- a-SiO<sub>2</sub> surface at a coverage of 4.1 OH/nm², band of the antisymmetric Si-O stretch of O bonded to two Si (one mode per cell) at the reacting site after the step O-H* + SiMe3(OEt) → O-SiMe3* + EtOH, cell area 1.5 nm²: r2SCAN+rVV10 (remark: one small patch, and a learned potential made the glass; the product may have lower forms) mean bond length ⟨r⟩ of the stretching bonds 1.632 Å, Cartesian interatomic force constant along the bond 24.3 eV/Å²
- otherwise H-covered Si(110), band of the antisymmetric Ge-H stretch of GeH3 bonded to Si (one mode per cell) at the reacting site before the step GeH3* → GeH* + H2(g) (at two bonded surface atoms (Si-GeH3 and Si-H)), 1.3 nm² cell: rev-vdW-DF2 mean bond length ⟨r⟩ of the stretching bonds 1.545 Å